According to N12, Mg2SeTe in P4/mmm has a computed E_g of 0.69 eV. According to HSE06 hybrid DFT, GeNi2Si in Pmn21 has a computed E_g of 0.00 eV. According to CAM-B3LYP, Sr4HfPbO8 in P2/m has a computed E_g of 6.40 eV. At the HSE06 hybrid DFT level, BrH2I3K2 in P3m1 shows a computed E_g of 4.87 eV. According to HSE06 hybrid DFT, Cs2N2S in R-3m has a computed E_g of 2.16 eV. At the HSEsol level, HfN2Y2 in C2/m shows a computed E_g of 0.00 eV. At the HSE03 level, In (indium) in I4/mmm shows a computed E_g of 0.00 eV. Experimentally, In (I4/mmm) has a band gap of 0 eV (a metal, no gap). At the r2SCAN meta-GGA level, AlGa2InP3Sb in Pm shows a computed E_g of 0.69 eV.